Calculated properties

| crystal | symmetry | case | functional | calculated minimum direct band gap [eV] |
|---|---|---|---|---|
| C₁₀H₁₄MgN₄O₈ | No. 2 | at 1 GPa | r²SCAN+D3(BJ) | 3.500 |